First-principles data

Task: estimate the rev-vdW-DF2 result for monoclinic CdSbO2F (space group P21/m).
Answer: E_form -1.7 eV/atom

Q: What does rev-vdW-DF2 give for trigonal GeSb4STe6 (space group P-3m1)?
A: The E_form is -0.2 eV/atom.

Q: What does vdW-DF-cx give for tetragonal Ca3Re2O7 (space group I4/mmm) (remark: doubtful: it includes the strain energy of another functional's geometry)?
A: The E_form is -2.4 eV/atom.

Q: What does GGA-PBEsol give for Cu8Pb (space group I4/mmm)?
A: The E_form is 0.1 eV/atom.

Task: estimate the DFT-LDA result for orthorhombic Cu2Ge (space group Pnma).
Answer: E_form 0.0 eV/atom

Task: estimate the MS0 result for Sc2HfIn (space group P4/mmm).
Answer: E_form -0.3 eV/atom

Task: estimate the MACE-MPA-0 (machine-learned potential) result for rhombohedral V4W (space group R-3m).
Answer: E_form 0.0 eV/atom

Task: estimate the r²SCAN result for InCuGaF6 (space group P312).
Answer: E_form -2.3 eV/atom

Task: estimate the AM05 result for rhombohedral CaInCl3 (space group R3m).
Answer: E_form -1.7 eV/atom

Q: What does PET-OMat-S (machine-learned potential) give for tetragonal SrEuAu4Sn4 (space group P4mm)?
A: The E_form is -0.6 eV/atom.

Task: estimate the r2SCAN+SOC result for Y2Pt3PdCd2 (space group P3m1).
Answer: E_form -0.9 eV/atom

Task: estimate the GGA-PBEsol result for tetragonal Ca2Ir4ZnSi3 (space group P-4m2).
Answer: E_form -0.8 eV/atom

Q: What does rMS-RPBEl give for monoclinic Hg3Sn3Se4Te2 (space group C2/m) (remark: doubtful: it includes the strain energy of another functional's geometry)?
A: The E_form is -0.1 eV/atom.

Task: estimate the vdW-DF2 result for tetragonal Zr3HfCN3 (space group P4/mmm).
Answer: E_form -1.7 eV/atom

Task: estimate the r²SCAN result for orthorhombic Ag2BiAsSe4 (space group Imma).
Answer: E_form -0.2 eV/atom

Q: What does GGA-PBEsol give for In5Ga3N8 (space group C2/m) (remark: doubtful: two programs disagree under PBEsol)?
A: The E_form is 0.1 eV/atom.

Task: estimate the OFR2 result for monoclinic Cu2In5 (space group C2/m) (remark: doubtful: it includes the strain energy of another functional's geometry).
Answer: E_form 0.1 eV/atom

Q: What does PET-MAD-S 1.6 (machine-learned potential) give for monoclinic Sc2InAgSe4 (space group P2/m)?
A: The E_form is -1.3 eV/atom.

Task: estimate the GGA-PBEsol result for orthorhombic V6MnCo (space group Cmmm) (Cmmm-ordered).
Answer: E_form -0.2 eV/atom

Task: estimate the LAK result for Ca4N2HBr (space group R-3m) (remark: doubtful: it includes the strain energy of another functional's geometry).
Answer: E_form -1.3 eV/atom

Q: What does optB88-vdW give for Ca2Zn6SiGe (space group Amm2) (remark: doubtful: it includes the strain energy of another functional's geometry)?
A: The E_form is -0.4 eV/atom.

Task: estimate the RPA@PBEsol result for CrRuFeAl (space group F-43m) (remark: doubtful: it includes the strain energy of another functional's geometry).
Answer: E_form -0.2 eV/atom

Q: What does WC give for rhombohedral SnBi2HfO6 (space group R3) (remark: doubtful: it includes the strain energy of another functional's geometry)?
A: The E_form is -1.8 eV/atom.

Q: What does WC give for rhombohedral CsSbTe2 (space group R3m) (remark: doubtful: it includes the strain energy of another functional's geometry)?
A: The E_form is -0.5 eV/atom.

Q: What does MACE-MPA-0 (machine-learned potential) give for orthorhombic Ti4Ni2Si3Ge (space group Amm2)?
A: The E_form is -0.7 eV/atom.

Task: estimate the RPA@r2SCAN result for orthorhombic PdLi4 (space group Immm).
Answer: E_form -0.2 eV/atom

Task: estimate the PET-OMat-S (machine-learned potential) result for orthorhombic PbHg3S2Se2 (space group Fmm2).
Answer: E_form -0.2 eV/atom

Task: estimate the vdW-DF3-opt2 result for monoclinic C18H10Te2 (space group P21/c).
Answer: E_form 0.1 eV/atom

Task: estimate the DFT-LDA result for WMoS2Te2 (space group P-3m1) (remark: doubtful: it includes the strain energy of another functional's geometry).
Answer: E_form -0.6 eV/atom

Task: estimate the OFR2 result for orthorhombic TaNiGe (space group Pnma).
Answer: E_form -0.4 eV/atom

Task: estimate the DFT-LDA result for monoclinic Al2SSeTe (space group Cm).
Answer: E_form -0.7 eV/atom

Q: What does r2SCAN-L give for Mn2C (space group Pnnm) (remark: doubtful: it includes the strain energy of another functional's geometry)?
A: The E_form is -0.1 eV/atom.